crystal & system & method & maximum bond angle θ(F-Ta-O) [°] \\
\hline
gaseous TaF4(OH) & name: tetrafluoro(hydroxo)tantalum & ωB97X-D3(BJ) & 118 \\